DFT results

Q: What does r2SCAN give for the neutral Co vacancy (V_{Co}) in CoErGa₅ (space group #123) (28-atom host supercell) (remark: doubtful)?
A: The DOS near E_F (about ±0.4 eV) is 0.704 states/eV per atom.

Task: estimate the SevenNet-l3i5 (machine-learned potential) result for a neutral Mg-on-Ni antisite in Mg3Ni2Ga (space group Fd-3m) (24-atom cell, from the pure elements).
Answer: energy of formation 1.1 eV

Q: What does PBEsol give for Sn-site Ga (Ga_{Sn}) in O₆SnSr₄ (space group #167) (1-in-4 replacement)?
A: The ΔE_sub is 1.6 eV.

Task: estimate the HSE06 result for Ni₈Sb (space group #139).
Answer: net magnetic moment μ 0.6 μ_B/atom

Task: estimate the HSE06 result for the neutral Ga vacancy (V_{Ga}) (site 2 of 3) in Ba₄Ga₃Ge (space group #25) (supercell size: 32 atoms, reference: pure elements) (remark: doubtful: it includes the strain energy of another functional's geometry).
Answer: energy of formation 1.2 eV

Task: estimate the r2SCAN result for the neutral Nb vacancy (V_{Nb}) (site 3 of 3) in Ge₇Nb₁₀ (space group #162) (34-atom host supercell) (remark: doubtful: the result may have an error that comes from the set-up or the analysis).
Answer: average outward displacement of the defect's nearest neighbors -0.049 Å

Task: estimate the r2SCAN result for the neutral Sb vacancy (V_{Sb}) in Au₂Pd₅Sb (space group #12) (supercell size: 32 atoms, reference: pure elements).
Answer: energy of formation 2.9 eV

Q: What does r2SCAN give for RhS₂Te (space group #166)?
A: The DOS near E_F (about ±0.2 eV) is 0.288 states/eV per atom and the avg. Fermi velocity v_F is 6.323 10⁵ m/s.

Task: estimate the HSE06+D3(BJ) result for Zr-site Gd (Gd_{Zr}) in ordered Zr₀.₅Ti₀.₅Se₂ (space group #10) (1-in-4 replacement).
Answer: total spin magnetic moment of the cell 6.902 μ_B and max. atomic spin moment m_s 6.874 μ_B

Q: What does HSE06 give for a neutral Ga vacancy (site 3 of 5) in Ga7AlSb8 (space group Pmm2) (32-atom cell, from the pure elements) (remark: doubtful: it includes the strain energy of another functional's geometry)?
A: The energy of formation is 2.9 eV.

Q: What does MACE-MPA-0 (machine-learned potential) give for Be₃HgTe₆Zn₂ (space group #8)?
A: The volume is 27 Å^3/atom.

Q: What does PBEsol+DMFT give for Li₃MnPt₄Sn₄ (space group #215) (remark: not the ground state)?
A: The largest long-lived d-shell local moment in the paramagnetic state is 3.835 μ_B and the largest instantaneous d-electron local moment is 3.947 μ_B.

Task: estimate the mBEEF result for Bi₂NiPt (space group #164).
Answer: DOS near E_F (about ±0.2 eV) 0.538 states/eV per atom and avg. Fermi velocity v_F 7.498 10⁵ m/s

Task: estimate the PET-OMat-S (machine-learned potential) result for TiTaWAl (space group F-43m).
Answer: volume 17 Å^3/atom

Task: estimate the PBEsol result for the (110) surface plane of Al₅NiRh₂Ru₂ (space group #99) (thickness t = 8.4 Å).
Answer: E_surf 2.3 J m-2

Q: What does r2SCAN give for the (001) surface plane of GeLa₃S₂ (space group #71) (thickness t = 6.3 Å)?
A: The E_surf is 0.9 J m-2.

Q: What does PBEsol give for the (11-20) surface of Cd4ZnS5 (space group R3m) (8.1 Å film)?
A: The theoretical energy band gap is 1.8 eV.

Task: estimate the r2SCAN result for neutral antisite W on the Co sublattice (W_{Co}) in monoclinic double perovskite CoO₆Sr₂W (supercell size: 40 atoms, reference: pure elements) (remark: doubtful: the cell isn't fully relaxed).
Answer: energy of formation 0.2 eV

Task: estimate the PBEsol result for the (112̄0) surface plane of AsGaInSb (space group #156) (thickness t = 6.5 Å).
Answer: VBM depth below vacuum 5.0 eV

Task: estimate the HSE06 result for a nanosheet of GaIn₅Se₅Te.
Answer: theoretical largest E_g near the Fermi energy 2.175 eV and theoretical E_gap (HOMO-LUMO) 2.175 eV

Task: estimate the PBEsol result for a neutral Mo-on-Ti antisite (site 4 of 4) in Ti5Mo3 (space group Pmm2) (32-atom cell).
Answer: DOS near E_F (about ±0.4 eV) 1.396 states/eV per atom

Task: estimate the HSE12s result for the neutral Mg vacancy (V_{Mg}) (site 1 of 4) in CuMg₇O₈ (space group #123) (32-atom host supercell) (remark: doubtful: a missing or small moment may come from starting with too little spin, or none).
Answer: DOS near E_F (about ±0.4 eV) 0.000 states/eV per atom

Task: estimate the r2SCAN+rVV10 result for Na-site Pb (Pb_{Na}) in Br₄InK₂Na (space group #10) (1-in-4 replacement).
Answer: total spin magnetic moment of the cell 1 μ_B and max. atomic spin moment m_s 0.395 μ_B

Task: estimate the HSE06 result for the (010) surface plane of ordered Hg₀.₄Zn₀.₆Te (space group #8) (thickness t = 6.6 Å).
Answer: VBM depth below vacuum 5.6 eV

Task: estimate the r2SCAN+D3(BJ)-ATM result for the (010) surface plane of Rb₂Se₄Sn₂Sr (space group #12) (thickness t = 6.3 Å).
Answer: electron affinity 2.6 eV

Q: What does HSE06 give for the (112̄0) surface plane of AuCu₅Sn₆ (space group #162) (thickness t = 3.6 Å) (remark: doubtful)?
A: The DOS near E_F (about ±0.2 eV) is 0.358 states/eV per atom.

Q: What does GW (G₀W₀@r2SCAN) give for a nanosheet of Se₂Te (space group #5) (5-layer slab)?
A: The theoretical min. direct gap is 1.984 eV.

Q: What does HSE06 give for the (100) surface plane of O₄Sr₂Ta (space group #139) (thickness t = 4.0 Å)?
A: The WF is 2.6 eV.

Task: estimate the PBEsol result for the (112̄0) surface plane of Cd₃S₂Te (space group #156) (thickness t = 6.4 Å).
Answer: E_surf 0.3 J m-2

Task: estimate the MACE-MPA-0+D3(BJ) (machine-learned potential) result for Ag₃KS₂Se₂Zr (space group #35).
Answer: enthalpy of formation -0.7 eV per atom

Task: estimate the optPBE-vdW result for the (001) surface plane of CaGa₂Ni (space group #63) (thickness t = 10.3 Å).
Answer: WF 4.2 eV

Task: estimate the r2SCAN-L result for neutral antisite Si on the Ti sublattice (Si_{Ti}) in SiTiZr (space group #157) (supercell size: 27 atoms, reference: pure elements) (remark: doubtful: it includes the strain energy of another functional's geometry).
Answer: energy of formation 1.0 eV